Crystal	Space group	Case	Functional	Remark	Result
Sn:HfO₂, tetragonal P42/nmc, 3.12% cation-site substitution with 1.56% O-site vacancies that are not charge-compensated	-	fully relaxed, single Hf₃₁SnO₆₃ SQS	DFT (LDA)	the same calculation in r2SCAN+rVV10 missed its lab check; the cell is held, and may deform if free; linear only in small fields; functionals disagree widely	mean static permittivity (at fixed strain) 58.3; lowest principal static permittivity (at fixed strain) 19.3; middle principal static permittivity (at fixed strain) 76.1; highest principal static permittivity (at fixed strain) 79.4
hexafluorobutadiene adsorbed on bare Cu(111)	-	coverage 1.14 per nm², intact	r²SCAN+rVV10	-	shortest bond from adsorbate C to surface Cu 2.02 Å; largest change in C-C bond length on adsorption 0.166 Å; largest change in C-F bond length on adsorption 0.073 Å
aqueous cleavage of the Si-O bond of SiF2-O in the ring SiF2O(SiH2O)3 (a cluster model of SiO2) by water	-	pure water, 3 explicit water molecules added, via the associative pathway	ωB97M-V/SMD//B3LYP-D4	this method missed its lab check	Gibbs energy barrier at 25 °C (largest rise from the reactants or any minimum reached first) 45.4 kJ/mol; log10 of the Eyring rate per bond in s⁻¹ (25 °C, in pure water) 4.8
porous organosilicate glass (SiCOH) with two methyl groups to three Si (modelled as Si27C18O45H54)	-	reaction Si-CH3 + H2O → Si-OH + CH4 of one molecule with one Si-CH3 bond, at one 1.84 Å bond picked as typical, with the attacked Si bonded to 3 O and 1 C, and the leaving C to 3 H and 1 Si at angles of 111°, 111° and 111° to the bond	r²SCAN on r²SCAN+rVV10 geometries	not checked against measurements; the glass is a bond-switching model	energy of the molecule beside the bond before it reacts (relative to the free gas and the empty glass) -0.32 eV
α-quartz SiO₂(0001) surface with a geminal silanol density of 9.7 nm⁻²	-	ordered monolayer of the aminosilane C22H49NSi (O-H* + R-SiMe2(NMe2) → O-SiMe2R* + HNMe2, R = octadecyl), molecules packed at 1.95 per nm², 2 to a cell	rev-vdW-DF2	this kind of calculation missed its lab check; such changes were mostly too negative	change in work function on coating (the step in the vacuum level, with no band bending) -0.90 eV
gaseous HfCl3(NSi2H6)⁺	-	doublet, cation of: trichloro(disilylamido)hafnium	ωB97X-D3(BJ)	-	Hf-Cl distance (center to ligand) 2.293 Å; Hf-N distance 2.159 Å; smallest Cl-Hf-Cl angle 115 degrees; largest Cl-Hf-Cl angle 116 degrees; smallest Cl-Hf-N angle 102 degrees; largest Cl-Hf-N angle 103 degrees
amorphous Si3N4 with 4.3 NH2 and 4.3 NH per nm²	-	O atom (in CH3O3S; bonded to S; one of 2 alike) of reacted MeSO3H (split into CH3O3S (on Si) and H (on N)), coverage 0.86 per nm²	r²SCAN+rVV10	one small patch, and a learned potential made the glass; the surface is metastable, as it has a lower form; other products may be lower	bond length O-S 1.43 Å; height above the adsorbate-free surface's top heavy atom 1.4 Å
isolated neutral Hg–Hg diatomic system	-	lowest-energy state found, classical scattering from the repulsive branch, as a function of c.m. collision energy	scalar-relativistic r²SCAN	not checked against measurements	momentum-transfer cross section (at 100 eV) 6.29 Å²; momentum-transfer cross section (at 300 eV) 4.14 Å²; momentum-transfer cross section (at 1000 eV) 2.42 Å²; momentum-transfer cross section (at 3000 eV) 1.40 Å²
cubic GaAs	-	nitrogen in an interstitial position, charge 0, spin 1/2, about C2v symmetry, nucleus: As with 1 N at 1.78 Å and 2 Ga at 2.41 Å, with the most spin	PBEsol on HSE06 geometries	-	quadrupole coupling eQVzz/h of ⁷⁵As -82.2 MHz; net spin on the atom (in its Voronoi cell) 0.566 electrons
reaction Ir(C2H4)2(acac)(g) + 5/2 H2(g) → Ir(s) + 2 C2H4(g) + 2 CO(g) + 3 CH4(g)	-	acac: acetylacetonate	rev-vdW-DF2	this method missed its lab check, putting depositions too far uphill	electronic reaction energy -0.30 eV; reaction free energy with each gas at 1 bar (200 °C) -3.07 eV; reaction free energy with each gas at 1 bar (300 °C) -3.65 eV; reaction free energy with each gas at 1 bar (400 °C) -4.22 eV
TiN	Fm-3m, #225	isolated 4.02 nm thick (100) slab, 19-layer slab at 300 K, current in the [011] direction	RPBE on rescaled r²SCAN geometries	not checked against measurements	ballistic conductance per width 62.1 G₀/nm; ballistic conductance per cross-sectional area 1.19 ×10¹⁵ S/m²; ratio to the bulk's ballistic conductance per area 0.964; ratio to the bulk's conductivity (at the same constant relaxation time) 0.924
gaseous HfOF2	-	name: difluorooxohafnium	ωB97M-V//ωB97X-D3(BJ)	-	Hf 6s share of the extra electron's orbital in the relaxed anion 49 %; Hf 5d share of the extra electron's orbital in the relaxed anion 29 %; share of the extra electron's orbital in the relaxed anion that lies outside the free atoms' occupied shells 19 %; root-mean-square radius of the extra electron's orbital in the relaxed anion 1.9 Å
3-layer-thick MoSe₂ nanosheet in AbA/BcB/CaC registry	-	site order bottom to top, uppercase = anion, symmetric double-gate doping, T_el = 300 K, fixed ions	r²SCAN+rVV10	not checked against measurements	share of the carriers on layer 1 from the bottom with 3×10¹³ holes per cm² 0.19; share of the carriers on layer 2 from the bottom with 3×10¹³ holes per cm² 0.51; share of the carriers on layer 3 from the bottom with 3×10¹³ holes per cm² 0.29; share of the carriers on layer 1 from the bottom with 1×10¹³ holes per cm² 0.16; share of the carriers on layer 2 from the bottom with 1×10¹³ holes per cm² 0.56; share of the carriers on layer 3 from the bottom with 1×10¹³ holes per cm² 0.28
amorphous In-Zn-O with In:Zn = 1:2	-	Zn atom (bonded to 4 O at 1.90 to 2.06 Å), quenched structure 1, no defects	DFT (r2SCAN)	such values missed their lab check; a learned potential made the glass; the sign means little, as η is near 1	quadrupole coupling C_Q of ⁶⁷Zn 19.7 MHz; field-gradient asymmetry η 1
HI on Al/Rh-terminated RhAl(110)	-	-	detailed balance with unit sticking on optB88-vdW//rev-vdW-DF2	the same calculation in rev-vdW-DF2 missed its lab check on binding energies; some starts fell apart, so it may be short-lived	log10 of the desorption rate constant in s⁻¹ (200 °C) 8.5; log10 of the desorption rate constant in s⁻¹ (300 °C) 9.5; log10 of the desorption rate constant in s⁻¹ (400 °C) 10.2
amorphous HfO₂/amorphous SiO₂ stack sandwiched between TiN(001) electrodes with 1.7 additional oxygen atoms/nm²	-	Ti atom (bonded to 1 O at 1.85 Å and 5 N at 2.12 to 2.25 Å; in the electrode's outer plane against the amorphous SiO2) in a stack	LAK ΔSCF on r²SCAN geometries	atoms' shifts narrowly missed their lab check; one small model of the interface	core-level Ti 2p3/2 binding energy (from the Fermi level, calibrated to one measured line) 455.92 eV; core-level Ti 2p binding-energy shift (relative to the mean line inside the electrode) 0.92 eV